DFT results

| Formula | Space group | Case | Functional | Remark | Result |
|---|---|---|---|---|---|
| reaction Ni(CO)* → Ni* + CO* on Ni-terminated δ-Ni2Si(100) (axes b < a < c) | - | - | r2SCAN+rVV10//rev-vdW-DF2 | this method puts whole depositions too far uphill | reaction energy for separately adsorbed reactants and products 0.05 eV |
| gas-phase reaction HfF4(NH3) → HfF4 + NH3 | - | - | ωB97M-V//PBE0-D3(BJ) | not checked against measurements | bond dissociation enthalpy at 298 K 99.8 kJ/mol; Gibbs free energy of reaction at 298 K and 1 bar 62 kJ/mol; Gibbs free energy of reaction at 500 K and 1 bar 35 kJ/mol; Gibbs free energy of reaction at 700 K and 1 bar 9 kJ/mol |
| the reaction cyclo[CCHCHCHCH]* → cyclo[CCCHCHCH]* + H* on Si-terminated NbSi2(10-12) | - | - | rev-vdW-DF2 | - | d(C–H) at the transition state for the bond being cleaved 1.56 Å; magnitude of the imaginary vibrational wavenumber at the saddle point, slab kept rigid 828 1/cm; net Bader charge of the adsorbate at the transition state -2.05 e; ZPE difference between transition state and initial state -0.23 eV |
| cyclo[CH2CHCHCHCHCH] adsorbed on Ru(0001) precovered with 9.8 O per nm² | - | 1.02 nm² cell | RPBE//rev-vdW-DF2 | the same calculation in rev-vdW-DF2 missed its lab check on clean surfaces; an adsorbed state may be short-lived | formation energy relative to CH4(g) and H2(g) 7.87 eV; change in E_ads with respect to the pristine surface (positive = less strongly bound) 1.50 eV |
| zinc-blende Si0.5Ge0.5 | - | Ga_i migration, an ordered alloy, path: the lowest for long-range travel, charge +1 | DFT (PBEsol) | not checked against measurements | E_mig 1.33 eV; volume of migration, defined as +∂E_m/∂p 3.1 Å3; dE_m/dε for in-plane biaxial strain, (001) plane (ε > 0 in tension) -20 meV/%; lower limit over orientations of the slope of hopping barrier versus tensile strain, uniaxial loading along [110] -58 meV/%; upper limit over orientations of the slope of hopping barrier versus tensile strain, uniaxial loading along [110] 39 meV/% |
| low-density a-InGaZnO4 model with ρ = 4.75 g·cm⁻³ | - | O atom (bonded to 1 In and 3 Zn; 3.27 Å from the defect) at interstitial H (charge +1; as a hydroxyl; nearest metals In at 2.5 Å, In at 2.6 Å, In at 2.7 Å, Zn at 2.9 Å and Ga at 3.2 Å) | DFT (r2SCAN) | such values missed their lab check; a learned potential made the glass | C_Q(¹⁷O) 3.14 MHz; quadrupolar asymmetry parameter η_Q 0.23 |
| gaseous IrCl3(OH) | - | name: trichloro(hydroxo)iridium | ωB97M-V//ωB97X-D3(BJ) | not checked against measurements | IP_ad 9.41 eV; electron affinity at the fixed neutral geometry 4.26 eV; adiabatic EA 4.46 eV; negative-ion vertical detachment energy 4.63 eV |
| reaction Mo((CH3)3CN)2(NH3)* → Mo((CH3)3CN)(NH3)* + (CH3)3CN* on Mo/N-terminated β-Mo2N(001) | - | - | RPBE//rev-vdW-DF2 | the program warned about an electronic state | forward barrier E_a,fwd, referenced to the adsorbed reactant 1.59 eV |
| amorphous TiO2 film surface with an areal OH density of 4.1/nm² | - | reaction Ru(EtCp)(NC4H4) → RuC11H13N(H)* (in which the surface's O-H bond parts, with what it took from the surface in brackets; Ru(EtCp)(NC4H4) = (ethylcyclopentadienyl)(pyrrolyl)ruthenium), 1.46 nm² cell | r2SCAN+rVV10 | not checked against measurements; one patch of a glass that a learned potential made | energy of the adsorbed products relative to the separated reactants -1.74 eV |
| adatom of nitrogen on the (110)-oriented molybdenum surface | - | 1.8 N atoms/nm², most stable site | rev-vdW-DF2 | - | N vibrational frequency (lowest of three modes, frozen lattice) 281 1/cm; wavenumber ν̃ of the second highest of three localised nitrogen vibrations in a static lattice 448 1/cm; highest of the three N normal-mode frequencies in a rigid host 557 1/cm |
| the aqueous cleavage of the Si-N bond of Si(NH2)(OH)2-NHSiH3 (a cluster model of silicon nitride) by F⁻ | - | 3 further explicit waters, etchant at 1 mol/L, associative path | r2SCAN-D4/SMD//B3LYP-D4 | this method missed its lab check; ωB97M-V's Si-N barriers are far below those from measured etch rates | overall free-energy barrier ΔG‡ (25 °C, largest climb from the reactants or any earlier minimum) 54.2 kJ/mol; log10(k_Eyring/s⁻¹) per bond at 25 °C with 1 mol/L etchant 3.3 |
| hydroxylated wurtzite ZnO(0001), with 5.6 bridging OH per nm² | - | N atom (in C6H18HfN3; bonded to 2 C and Hf) of the adsorbed product of the step O-H* + Hf(NMe2)4 → O-Hf(NMe2)3* + HNMe2, coverage 0.92 per nm² | HSE06 ΔSCF on r2SCAN+rVV10 geometries | not checked against measurements; the slab has an unscreened polarization field; the product may have lower forms | N 1s binding energy shift relative to N bonded to 2 C and one Hf in gas-phase TDMAH -1.91 eV |
| bare Ta(110) | - | O atom (in C8H10O2Ru; bonded to C, and to 3 Ta of the surface; one of 2 alike) of the adsorbed product of the step Ru(dmbd)(CO)3 → Ru(dmbd)(CO)2* + CO* (dmbd = 2,3-dimethylbutadiene), coverage 0.81 per nm² | r2SCAN ΔSCF on r2SCAN+rVV10 geometries | not checked against measurements; the product may have lower forms | O 1s core-electron binding energy shift (ΔCEBE) relative to O attached to C in an isolated Ru(dmbd)(CO)3 molecule, after adding the adsorbate-free slab's work function -2.14 eV; initial-state part of the O 1s shift (relative to O bonded to C in gaseous Ru(dmbd)(CO)3, after adding the adsorbate-free surface's work function) 0.91 eV; final-state (screening) part of the O 1s shift (relative to O bonded to C in gaseous Ru(dmbd)(CO)3, after adding the adsorbate-free surface's work function) -3.05 eV |
| the aqueous cleavage of the Al-O bond of Al(OH)2(H2O)-OSi(OH)3 (a cluster model of a silicate of Al) by HF | - | 3 further explicit waters, etchant at 1 mol/L, a path on which the metal first binds the new group | ωB97M-V/C-PCM//B3LYP-D4 | this method missed its lab check; the metal has fewer neighbors than in many solids, so may react far more easily than its film; the metal may hold too few waters; ωB97M-V's barriers on metals are below measured ones; forms with a further bridge, which can be much lower, were left out | overall free-energy barrier ΔG‡ (25 °C, largest climb from the reactants or any earlier minimum) 45.1 kJ/mol; log10(k_Eyring/s⁻¹) per bond at 25 °C with 1 mol/L etchant 4.9 |
| *Al(CH3CH(CH2)CH3)2I → *Al(CH3CH(CH2)CH3)2 + *I over θ-CuAl2(001) (Al-terminated) | - | - | r2SCAN+rVV10//rev-vdW-DF2 | this method puts whole depositions too far uphill | reaction energy for separately adsorbed reactants and products 0.14 eV |
| gas-phase reaction AsBr → As + Br | - | - | ωB97M-V//PBE0-D3(BJ) | - | bond dissociation enthalpy at 298 K 248.1 kJ/mol; Gibbs free energy of reaction at 298 K and 1 bar 221 kJ/mol; Gibbs free energy of reaction at 500 K and 1 bar 203 kJ/mol; Gibbs free energy of reaction at 700 K and 1 bar 184 kJ/mol |
| amorphous In-Ga-Zn-O (In:Ga:Zn = 4:1:1) | - | O atom (neighbours Ga at 1.86 Å (which has 4 O), Zn at 2.01 Å (4 O), In at 2.14 Å (5 O), In at 2.28 Å (5 O); 2.78 Å from the defect) at an O vacancy holding one H (charge +1; as H on metal; the missing O was bonded to 3 In and 1 Ga; nearest metals In at 2.2 Å, In at 2.2 Å, In at 2.3 Å, Ga at 2.4 Å and In at 3.1 Å) | DFT (r2SCAN) | not checked against measurements; a learned potential made the glass; without the cell's charged background, about 0.2 eV higher per unit of positive charge; with the core hole its sign may differ | initial-state O 1s core-level binding energy shift relative to the O average in the defect-free film 0.43 eV; O 1s binding energy shift in the initial-state approximation, relative to the same atom without the defect 0.45 eV |
| aqueous cleavage of the Si-O bond of Si(OH)3-OAl(OH)3⁻ (a cluster model of a silicate of Al) by HF with H3O⁺ | - | 3 further explicit waters, etchant at 1 mol/L, its parts already together, associative path | ωB97M-V/C-PCM//B3LYP-D4 | this method missed its lab check; includes the metal's uptake of water; the metal may hold too few waters; forms with a further bridge, which can be much lower, were left out | free energy of the pre-reaction complex with respect to the isolated reactants at 25 °C -57.6 kJ/mol; first transition-state free energy referenced to the reactants at infinite separation (silicon–fluorine bond formation, 25 °C) 3.9 kJ/mol; relative free energy ΔG of the adduct IM1 at 25 °C (separated reactants taken as zero) -13.4 kJ/mol; free energy of intermediate 2 (an adduct) with respect to the isolated reactants at 25 °C -41.9 kJ/mol; free energy of the H-transfer transition state TS3 relative to the isolated reactants at 25 °C -14.8 kJ/mol; ΔG(separated reactants → adduct IM3) at 25 °C -26.7 kJ/mol |
| SiFI adsorbed on Ni/Si-terminated NiSi(111) | - | - | r2SCAN+rVV10//rev-vdW-DF2 | the same calculation in rev-vdW-DF2 missed its lab check; the surface itself rearranges; an adsorbate has partly split | reaction energy of formation from gaseous HF, SiH4, HI and H2 -3.38 eV |
| Al(N(CH3)2)2(EtCp) adsorbed on Al/Ir-terminated IrAl(110) | - | - | r2SCAN+rVV10//rev-vdW-DF2 | the same calculation in rev-vdW-DF2 missed its lab check on binding energies | ΔG of adsorption at 200 °C and a pressure of 10 Pa, harmonic adsorbate model -2.47 eV; ΔG of adsorption at 300 °C and a pressure of 10 Pa, harmonic adsorbate model -2.11 eV; ΔG of adsorption at 400 °C and a pressure of 10 Pa, harmonic adsorbate model -1.75 eV |
| CTa | Fm-3m, #225 | Cu_i migration | RPBE on r2SCAN geometries | not checked against measurements | E_m (3D) 2.28 eV; E_sol of Cu at the highest saddle point (μ_Cu = E_bulk) 8.70 eV |
| 2H-Se2W | - | Ir_W | r2SCAN+rVV10 with HSE06 band edges | spin-orbit coupling matters here, and is left out; less sure for a partly filled d or f shell | trap level E_t − E_v (+/0) 0.67 eV; trap depth E_c − E_t (+/0) 0.83 eV; trap level E_t − E_v (0/-) 0.92 eV; trap depth E_c − E_t (0/-) 0.59 eV |
| bare W(110) vs. amorphous Si3N4 (4.3 nm⁻² NH2, 4.3 nm⁻² NH) | - | initial uptake of HfI4 after the inhibitor acetic acid (100 Pa; a full layer wherever it stays), precursor at 10 Pa | transition-state theory on optB88-vdW//r2SCAN+rVV10 (no better than guessing on published processes) | r2SCAN+rVV10 missed its lab check on sticking probabilities; first steps on ideal surfaces, not a film's selectivity; one patch of a glass that a learned potential made; the slab has a lower form; this approach missed its lab check on selectivity; uptake on Si3N4 may be too low; uptake on W(110) may be too low | log10 of the W(110)/Si3N4 uptake rate ratio at 250 °C -34.5; log10 of the W(110)/Si3N4 uptake rate ratio at 350 °C -28.9 |
| polar Pca2₁ phase of Hf0.5Zr0.5O2 with 6.25 cat.% Y and 6.25 cat.% Ta | - | (001) film at -2% biaxial strain, one quasi-random Hf14Zr14Y2Ta2O64 cell, single domain, axis 1 the long one and 3 along the polarization as counted from fluorite | DFT (r2SCAN) | not checked against measurements | d33,f along the film normal -1.79 pm/V |
| InCl2(CO)⁺ formation from gaseous InCl3(CO)⁺ by neutral loss of Cl | - | - | ωB97M-V//ωB97X-D3(BJ) | not checked against measurements | dissociation energy (T = 0 K) 0.83 eV |
| clean NiAl(110) | - | reacted CF3 (split into CF2 (on Ni) and F (on Al)), coverage 1.08 per nm² | r2SCAN on r2SCAN+rVV10 geometries | other products may be lower | work function Φ of the adsorbate/substrate system 5.11 eV |
| 4H-CSi | - | Rh_Si, on the hexagonal site of Si, net spin 2 μB at charge -1 and 3 μB at charge -2 | DFT (r2SCAN) | such values missed their lab check | Franck–Condon energy E_FC in final charge state -1, from the ground-state geometry of initial charge state -2 0.27 eV; Huang–Rhys factor on the q = -1 potential energy surface, starting from the q = -2 structure 3.5; effective vibrational energy ħΩ of the charge -1 state along the -1/-2 configuration coordinate 66 meV; Franck–Condon energy E_FC in final charge state -2, from the ground-state geometry of initial charge state -1 0.28 eV; Huang–Rhys factor on the q = -2 potential energy surface, starting from the q = -1 structure 3.5; effective vibrational energy ħΩ of the charge -2 state along the -1/-2 configuration coordinate 68 meV |
| bare W(100) | - | one impact of a neutral 8 eV He atom, incident along the normal, on a line that passes 1.87 Å from W at the top and 1.94 Å from W at the top, slab at 0 K, depths below the host's highest atom, negative above it | r2SCAN molecular dynamics | one trajectory, not a mean | projectile depth after 22.8 fs 0.15 Å; projectile depth after 27.9 fs -0.37 Å; projectile depth after 32.1 fs -0.95 Å; projectile depth after 35.8 fs -1.53 Å; projectile depth after 42.8 fs -2.69 Å; projectile depth after 46.3 fs -3.28 Å |
| the aqueous equilibrium [Ag(S2O3)(H2O)]⁻ + S2O3²⁻ ⇌ [Ag(S2O3)2]³⁻ + H2O | - | ligand, in any protonation state: thiosulfate | r2SCAN-D4/SMD//B3LYP-D4 with 12 explicit outer waters | the same calculation in ωB97M-V/SMD missed its lab check; the method's mean absolute error on like measurements is 1.9 log units | common logarithm of the equilibrium binding constant at 25 °C 9.3 |
| amorphous Si3N4 with 4.3 NH2 and 4.3 NH per 100 Å² of surface | - | benzoic acid adsorbed, 1.16 nm² cell | transition-state theory on rev-vdW-DF2//r2SCAN+rVV10 | not checked against measurements; one patch of a glass that a learned potential made; the slab has a lower form | Arrhenius desorption activation energy of the intact molecule at 250 °C 1.04 eV; log10 of the rate coefficient for molecular desorption in s⁻¹ at 150 °C 5.8; log10 of the rate coefficient for molecular desorption in s⁻¹ at 250 °C 8.2; log10 of the rate coefficient for molecular desorption in s⁻¹ at 350 °C 9.8; log10 of the rate coefficient for molecular desorption in s⁻¹ at 450 °C 11.0 |
| ionizing electron–Ag(N2) collision yielding N2⁺ + Ag + 2e in the gas phase | - | - | CCSD(T)//ωB97X-D3(BJ) | not checked against measurements | thermodynamic threshold (T = 0 K) 15.55 eV |
| Au2Sn2Sr | P4/nmm, #129 | r2SCAN structure | r2SCAN+SOC | - | ballistic-limit conductance per cross-sectional area, current crossing the (001) plane 0.318 ×10¹⁵ S/m²; ballistic-limit conductance per cross-sectional area, current crossing the (100) plane 0.504 ×10¹⁵ S/m²; ballistic-limit conductance per cross-sectional area, current crossing the (110) plane 0.493 ×10¹⁵ S/m²; ballistic-limit conductance per cross-sectional area, current crossing the (101) plane 0.492 ×10¹⁵ S/m²; ballistic-limit conductance per cross-sectional area, current crossing the (111) plane 0.486 ×10¹⁵ S/m² |